Formula; Case; Theory; Remark; Result
reaction RuF* → Ru* + F* on Ru(0001) precovered with 7.9 SiF per nm²; A = 1.02 nm²; rev-vdW-DF2; "this method missed its lab check on clean surfaces' barriers; the layer rearranges into a lower form than its reference; the layer has a lower arrangement that the search missed; the barrier may be too high, as the path starts above the reactants' lowest state; counts from the reactant's rearranged layer; the top may be too high, as its layer is in a higher form than the reactant's; the search may have missed a lower arrangement of the layer; a lower path, on which other bonds change too, may exist"; ETS − EIS, with the adsorbed reactant as initial state 1.85 eV
BHBr2* dissociation to BHBr* + Br* at the (111) surface of molybdenum; -; RPBE//rev-vdW-DF2; "a reactant or product has no intact minimum; further bonds break past the saddle"; "ETS − EIS, with the adsorbed reactant as initial state 0.08 eV; transition-state energy relative to the gas-phase reactant -1.89 eV"